First-principles data

B11 TiAu (P4/nmm), +1.6% uniaxial strain along [001], other dimensions held by r2SCAN-L -> mean density of states in a window of roughly ±0.2 eV centred on EF 0.527 states/eV per atom, Fermi velocity averaged over the Fermi surface 3.986 10⁵ m/s, elastic strain energy 2.009 meV/atom, uniaxial stress σ (positive in tension) 2.712 GPa
TaGe (No. 216) by r2SCAN -> mean density of states in a window of roughly ±0.2 eV centred on EF 0.693 states/eV per atom, Fermi velocity averaged over the Fermi surface 4.334 10⁵ m/s, ΔE relative to P213 1286 meV/atom
Ca2In6Cd (No. 164), on the lattice of Sr2In6Cd by OFR2 -> mean density of states in a window of roughly ±0.2 eV centred on EF 0.408 states/eV per atom
SrPd2Pb2 (No. 129) by MS2 -> mean density of states in a window of roughly ±0.2 eV centred on EF 0.549 states/eV per atom